We ran PBEsol on HSE06 geometries on the Sr-Ta pair (Sr_Zr–Ta_Zr) in monoclinic zirconia in P2₁/c (charge -2, spin 1/2, about C1 symmetry, nucleus: Zr with 7 O at 1.99 to 2.32 Å, 3.92 Å from the atom with the most spin) (remark: not checked against measurements) and found that its quadrupolar coupling constant of ⁹¹Zr is -35.6 MHz.
When the Al-W pair (Al_Hf–W_Hf) in HZO in Pc (polar orthorhombic phase, Hf and Zr in alternate (001) planes, charge 0, spin 1/2, about C1 symmetry, nucleus: Zr with 7 O at 2.01 to 2.35 Å, 3.46 Å from the atom with the most spin) is calculated with PBEsol on HSE06 geometries (remark: not checked against measurements), the quadrupolar coupling constant of ⁹¹Zr is -28.4 MHz.
We ran r2SCAN on HSE06 geometries on an O-site vacancy (V_O) in zircon-type ZrSiO₄ (charge +1, spin 1/2, about Cs symmetry, nucleus: Zr with 7 O at 2.03 to 2.27 Å, 3.78 Å from the atom with the most spin) (remark: this charge is never the stable one) and found that its quadrupolar coupling constant of ⁹¹Zr is -53.9 MHz and its integrated spin magnetization in the atom's Voronoi volume is 0.073 electrons.